First-principles data

## NiCu2Zn (P4/mmm)
r²SCAN, with independent particles results
film extinction coefficient at 248 nm: 1.95
film n at 248 nm: 1.77

## tetragonal ordered Mg₀.₅Zn₀.₅S (I4̄2d), temperature: 300, grain: 20
Boltzmann equation in r²SCAN results
orientation-averaged phonon thermal conductivity at room temperature from r²SCAN Boltzmann transport calculations: 14.79 W/(m K)
lattice contribution to the thermal conductivity along the least conducting axis at room temperature, calculated by solving the BTE with the r²SCAN functional: 14.45 W/(m K)
lattice thermal conductivity anisotropy ratio κ_max/κ_min at room temperature (BTE, r2SCAN): 1.07
mean relative phonon linewidth at room temperature (BTE, r2SCAN): 1.03 %
ratio of coherence conductivity κ_c to total lattice thermal conductivity κ_L at room temperature (BTE with the r2SCAN functional): 1.35 %
direction-averaged κ_L (r2SCAN, 300 K, 20 nm grains): 3.22 W/(m K)

## monoclinic ZnLiKO₂ (C2/m)
r²SCAN results
phononic thermal conductivity κ_ph parallel to the crystallographic a axis at room temperature from the BTE at the r2SCAN level: 3.28 W/(m K)
κ_ph(300 K) parallel to b from the Peierls–Boltzmann equation at the r²SCAN level: 6.23 W/(m K)
lattice thermal conductivity along the c axis at room temperature (BTE, r2SCAN): 2.84 W/(m K)
thermal-conductivity-weighted median phonon mean free path at room temperature from r2SCAN BTE calculations: 14.6 nm
average lattice thermal conductivity κ_L at room temperature without isotope scattering (Boltzmann transport equation, r2SCAN): 4.02 W/(m K)
relative weight of four-phonon processes in the scattering of heat-conducting phonons at room temperature (r2SCAN Boltzmann transport): 13.3 %

## Li2Ba2ThS5 (C2/m)
r²SCAN+rVV10 results
cell volume per atom: 24.7 Å³/atom

## dolomite-type MnSnB₂O₆(101̄4)
r²SCAN results
IP: 5.61 eV

## orthorhombic ZnLa₂O₄ (Pnma)
r²SCANh results
calculated bandgap energy: 4.09 eV

## orthorhombic Cd₂Na₃Cl₇ (Cmc2₁)
r²SCAN results
cell volume per atom: 24.0 Å³/atom

## skutterudite Ru₄CeAs₁₂
r²SCAN results
elastic shear modulus: 89 GPa
Young's modulus: 220 GPa

## monoclinic Y₆CN₂(1 3 1) (C2/m)
r²SCAN results
electron work function: 2.52 eV

## monoclinic TlCd₃Mg₆ (P2₁/m)
r²SCAN, from the Fermi surface results
average Drude plasma frequency: 5.11 eV

## monoclinic Sr₃Na₂P₄ (P2₁/c)
HSE06 results
calculated smallest direct band-gap energy E_g,dir: 1.93 eV

## cubic CuRhV₆(2 2 1) (Pm3̄)
r²SCAN results
electron work function: 4.01 eV

## cubic PtTi₂ (Fd3̄m)
r²SCAN results
α_V/3 at room temperature (r2SCAN, full QHA): 6.8 ppm/K
absolute ratio of negative- to positive-Grüneisen mode contributions to thermal expansion at room temperature, calculated with r²SCAN: 0.00 %
abs(mean α_L − 21 × 10⁻⁶/K) at room temperature (r²SCAN): 14.4 ppm/K

## Ag6Si2O7 (P2/c)
r²SCAN results
calculated bandgap energy: 0.56 eV

## orthorhombic Mg₂GeO₄ (magnesium orthogermanate) (Imma)
Boltzmann equation in r²SCAN results
off-diagonal share of κ_lat at room temperature with the r2SCAN meta-GGA: 3.82 %
lattice thermal conductivity anisotropy ratio κ_max/κ_min at room temperature (BTE, r2SCAN): 1.21
lattice contribution to the thermal conductivity along the least conducting axis at room temperature, calculated by solving the BTE with the r²SCAN functional: 19.07 W/(m K)
mean relative phonon linewidth at room temperature (r2SCAN): 1.0 %
orientation-averaged phonon thermal conductivity at room temperature from r²SCAN Boltzmann transport calculations: 20.53 W/(m K)

## L21 AlZrCu₂
r²SCAN results
formation enthalpy: -0.39 eV per atom

## monoclinic Ni₂LaGe₂ (C2/c)
r²SCAN results
magnetic moment per atom: 0.00 μB per atom

## Ba3Al2Ge3 (Cmcm)
r²SCAN+rVV10 results
formation enthalpy: -0.61 eV per atom

## monoclinic HgCu₂GeSeS₃ (Cm), temperature: 300
HSE06 results
lattice contribution to the thermal conductivity at room temperature, maximum over all directions (Boltzmann transport, HSE06): 2.45 W/(m K)
HSE06-BTE average κ_lat at room temperature with no isotope scattering: 2.06 W/(m K)
τ_4ph⁻¹/τ_tot⁻¹ for heat-carrying phonons at room temperature (HSE06, Boltzmann equation): 19.6 %
phonon mean free path at 50% cumulative lattice thermal conductivity at room temperature (BTE, HSE06): 95.9 nm
a-axis lattice thermal conductivity at room temperature (BTE, HSE06): 2.45 W/(m K)
κ_L along b at room temperature (BTE, HSE06): 2.18 W/(m K)

## orthorhombic Sn₄NiEr(1 5 1) (Cmmm), no spin
r²SCAN results
remark: perhaps lowered by a distortion
surface formation energy: 0.77 J/m²

## cubic Bi₃Al₄As (P4̄3m)
r²SCAN+rVV10 results
phononic thermal conductivity κ_ph parallel to the crystallographic a axis at room temperature from the BTE at the r2SCAN level: 17.81 W/(m K)
κ_ph(300 K) parallel to b from the Peierls–Boltzmann equation at the r²SCAN level: 17.81 W/(m K)
lattice thermal conductivity along the c axis at room temperature (BTE, r2SCAN): 17.81 W/(m K)
thermal-conductivity-weighted median phonon mean free path at room temperature from r2SCAN BTE calculations: 224.8 nm
average lattice thermal conductivity κ_L at room temperature without isotope scattering (Boltzmann transport equation, r2SCAN): 17.81 W/(m K)
relative weight of four-phonon processes in the scattering of heat-conducting phonons at room temperature (r2SCAN Boltzmann transport): 20.0 %

## Cu2MgSiSeS3 (Cm), (001) surface
r²SCAN results
remark: may be polar
surface formation energy: 1.09 J/m²

## Mg2Zr5O12 (P-1)
r²SCAN+rVV10 results
ρ: 5.24 g/cm^3
signed distance to the hull of all other phases (positive above): 50 meV/atom
energy of cohesion: 7.15 eV per atom

## Cu2ZnGeSeS3 (Cm)
HSE06 results
calculated smallest direct band-gap energy E_g,dir: 1.40 eV